Q: What does HSE06 on r²SCAN geometries give for Sn substituting for Ge at the 30° Shockley partial in cubic Ge [Fd-3m, no. 227] (Burgers vector 1/6⟨112⟩, line along ⟨110⟩, glide plane (111), core structure: glide set, with its core atoms paired along the line, one defect per 16.1 Å of line) (remark: not checked against measurements; an electronic state is unsure)?
A: The equilibrium charge state q at the dislocation core for E_F = E_VBM + E_g/2 is 0.00 e and the stable q (bulk site, E_F − E_V = E_g/2) is 0.00 e.

Q: What does r²SCAN+rVV10 on r²SCAN geometries give for an extra Li atom in amorphous Zr2Al2O7 (Fermi level at mid-gap) (remark: not checked against measurements; a learned potential made the glass)?
A: The minimum-energy charge state q is 1 e.

Task: estimate the PBEsol on r²SCAN geometries result for Sc interstitial in a-InGaZnO4 (E_F − E_VBM = E_g/2) (remark: not checked against measurements; a learned potential made the glass).
Answer: minimum-energy charge state q 3 e

Task: estimate the r²SCAN+rVV10 on r²SCAN geometries result for In interstitial in a-Si3N4 (E_F − E_VBM = E_g/2) (remark: not checked against measurements; a learned potential made the glass; the guest binds to a flaw of the glass in some cells).
Answer: minimum-energy charge state q 1 e

Task: estimate the PBEsol on r²SCAN geometries result for one extra Co atom in 7% F fluorosilicate glass (SiOF) (E_F − E_VBM = E_g/2) (remark: not checked against measurements; the glass is a bond-switching model).
Answer: minimum-energy charge state q 1 e

Q: What does PBEsol on r²SCAN geometries give for a single Cu interstitial in low-density amorphous SiO2 (E_F − E_VBM = E_g/2) (remark: not checked against measurements; the glass is a bond-switching model)?
A: The minimum-energy charge state q is 1 e.

Q: What does DD-PBE0 on r²SCAN geometries give for an extra Mg atom in porous organosilicate glass (SiCOH) with two methyl groups to three Si (Fermi level at mid-gap) (remark: not checked against measurements; the glass is a bond-switching model)?
A: The minimum-energy charge state q is 2 e.

Q: What does PBEsol on r²SCAN geometries give for an extra Na atom in amorphous TiSi2O6 (Fermi level at mid-gap) (remark: not checked against measurements; a learned potential made the glass)?
A: The minimum-energy charge state q is 1 e.

Q: What does PBEsol on r²SCAN geometries give for Au interstitial in a-As2Se3 (E_F − E_VBM = E_g/2) (remark: the same calculation in r2SCAN missed its lab check; a learned potential made the glass; no lower charge was tried; the guest binds to a flaw of the glass in some cells)?
A: The minimum-energy charge state q is -1 e.

Q: What does HSE06 on r²SCAN geometries give for La interstitial in a-LaAlO3 (E_F − E_VBM = E_g/2) (remark: not checked against measurements; a learned potential made the glass)?
A: The minimum-energy charge state q is 3 e.

Task: estimate the DD-PBE0 on r²SCAN geometries result for Cu interstitial in a-ZrSiO4 (E_F − E_VBM = E_g/2) (remark: not checked against measurements; a learned potential made the glass).
Answer: minimum-energy charge state q 1 e

Task: estimate the HSE06 on r²SCAN geometries result for Cu interstitial at the perfect screw dislocation in cubic Si [Fd-3m, no. 227] (Burgers vector 1/2⟨110⟩, line along ⟨110⟩, core structure: glide set, reconstructed with a double period, one defect per 15.4 Å of line) (remark: not checked against measurements).
Answer: equilibrium charge state q at the dislocation core for E_F = E_VBM + E_g/2 1 e, stable q (bulk site, E_F − E_V = E_g/2) 1 e, +1/0 charge-state transition energy at the dislocation core, referenced to the bulk valence band edge 0.77 eV and Fermi level above the bulk VBM at which the defect in the bulk changes between charge states +1 and 0 1.05 eV

Task: estimate the PBEsol on r²SCAN geometries result for Ru interstitial in a-TiO2 (E_F − E_VBM = E_g/2) (remark: not checked against measurements; a learned potential made the glass).
Answer: minimum-energy charge state q 4 e

Task: estimate the PBEsol on r²SCAN geometries result for Li interstitial in a-Na2Si2O5 (E_F − E_VBM = E_g/2) (remark: not checked against measurements; a learned potential made the glass).
Answer: minimum-energy charge state q 1 e

Q: What does PBEsol on r²SCAN geometries give for an extra Sr atom in organosilicate glass (SiCOH) with one methyl group to each Si (E_F − E_VBM = E_g/2) (remark: not checked against measurements; the glass is a bond-switching model)?
A: The minimum-energy charge state q is 2 e.

Q: What does r²SCAN+rVV10 on r²SCAN geometries give for an interstitial Co atom in borosilicate glass with a B:Si ratio of 4:15 (E_F − E_VBM = E_g/2) (remark: not checked against measurements; the glass is a bond-switching model)?
A: The minimum-energy charge state q is 1 e.

Task: estimate the DFT (r2SCAN) result for interstitial Ru in amorphous SiBCN containing 8% H (E_F − E_VBM = E_g/2) (remark: not checked against measurements; the glass is a bond-switching model; the guest binds to a flaw of the glass in some cells).
Answer: minimum-energy charge state q 0.00 e

Task: estimate the PBEsol on r²SCAN geometries result for an extra Bi atom in amorphous Al2O3 (Fermi level at mid-gap) (remark: not checked against measurements; a learned potential made the glass).
Answer: minimum-energy charge state q 1 e

Q: What does DFT (r2SCAN) give for an extra La atom in hydrogenated amorphous silicon, with 10% H (Fermi level at mid-gap) (remark: not checked against measurements; a learned potential made the glass)?
A: The minimum-energy charge state q is 1 e.

Task: estimate the DD-PBE0 on r²SCAN geometries result for interstitial K in a-SiCN:H with 21 at.% H (E_F − E_VBM = E_g/2) (remark: not checked against measurements; the glass is a bond-switching model; the guest binds to a flaw of the glass in some cells).
Answer: minimum-energy charge state q 1 e

Q: What does r²SCAN+rVV10 on r²SCAN geometries give for Al interstitial in a-Al2O3 (E_F − E_VBM = E_g/2) (remark: not checked against measurements; a learned potential made the glass)?
A: The minimum-energy charge state q is 3 e.

Q: What does DD-PBE0 on r²SCAN geometries give for an extra Ru atom in organosilicate glass (SiCOH) with CH2 as a quarter of its bridges (E_F − E_VBM = E_g/2) (remark: not checked against measurements; the glass is a bond-switching model)?
A: The minimum-energy charge state q is 1 e.

Task: estimate the DD-PBE0 on r²SCAN geometries result for one extra Ru atom in 7% F fluorosilicate glass (SiOF) (E_F − E_VBM = E_g/2) (remark: not checked against measurements; the glass is a bond-switching model).
Answer: minimum-energy charge state q 1 e

Q: What does DFT (r2SCAN) give for an extra Cu atom in amorphous Al3O3N (Fermi level at mid-gap) (remark: not checked against measurements; a learned potential made the glass)?
A: The minimum-energy charge state q is 1 e.

Task: estimate the DD-PBE0 on r²SCAN geometries result for an extra Al atom in amorphous La2O3 (Fermi level at mid-gap) (remark: not checked against measurements; a learned potential made the glass).
Answer: minimum-energy charge state q 3 e

Task: estimate the r²SCAN+rVV10 on r²SCAN geometries result for an extra K atom in organosilicate glass (SiCOH) with one methyl group to each Si (Fermi level at mid-gap) (remark: not checked against measurements; the glass is a bond-switching model).
Answer: minimum-energy charge state q 1 e

Task: estimate the r²SCAN+rVV10 on r²SCAN geometries result for Ru interstitial in a-Ta2O5 (E_F − E_VBM = E_g/2) (remark: not checked against measurements; a learned potential made the glass).
Answer: minimum-energy charge state q 3 e

Task: estimate the DD-PBE0 on r²SCAN geometries result for Cu interstitial in a-ZnSnO3 (E_F − E_VBM = E_g/2) (remark: not checked against measurements; a learned potential made the glass).
Answer: minimum-energy charge state q 2 e

Task: estimate the r²SCAN+rVV10 on r²SCAN geometries result for an extra Li atom in amorphous InGaZnO4 (Fermi level at mid-gap) (remark: not checked against measurements; a learned potential made the glass).
Answer: minimum-energy charge state q 1 e

Task: estimate the PBEsol on r²SCAN geometries result for Ru interstitial in a-AlN (E_F − E_VBM = E_g/2) (remark: not checked against measurements; a learned potential made the glass).
Answer: minimum-energy charge state q 0.00 e

Task: estimate the DD-PBE0 on r²SCAN geometries result for an extra La atom in hydrogenated amorphous carbon (a-C:H) with 36% H (Fermi level at mid-gap) (remark: not checked against measurements; the glass is a bond-switching model; no lower charge was tried).
Answer: minimum-energy charge state q 0.00 e

Q: What does r²SCAN+rVV10 on r²SCAN geometries give for an extra Ir atom in hydrogenated amorphous silicon carbonitride (SiCN:H) with 39% H (Fermi level at mid-gap) (remark: not checked against measurements; the glass is a bond-switching model)?
A: The minimum-energy charge state q is 0.00 e.